Calculated properties

A S–vacancy defect pair ($\mathrm{S_{As}}$–$\mathrm{V_{Ga}}$) in CuAu-I ordered In$_{0.5}$Ga$_{0.5}$As in #115 (mostly random alloy modeled as a (001) monolayer superlattice of In and Ga, -2 charge state, Cs point symmetry) was studied in PBEsol at r²SCAN's lattice, where its S–Ga bond length at the defect (64-site supercell, single k-point) equals 2.363 Å.